Formula	Case	Functional	Remark	Equilibrium charge state for E_F = E_VBM of a-InGaZnO4 [e]	q at E_F = E_CBM of amorphous InGaZnO4 [e]
O vacancy with added S near the amorphous Al2O3/amorphous InGaZnO4 interface	z = 2.4 Å into amorphous InGaZnO4, with z = 0 at interface 1	DFT (r2SCAN)	one site in one model; shallow levels aren't counted; includes a wider rearrangement of the stack	2	0.00
O interstitial near the interface of noncrystalline SiO2 on noncrystalline InGaZnO4 (model 2)	amorphous InGaZnO4 side of interface 2, depth 1.1 Å, bound to 2 In and 1 Zn in the +2 charge state, 2 In and 1 Zn in the -2 state	TASK	one site in one model; shallow levels aren't counted; the defect moves or rebonds away from this site	1	-2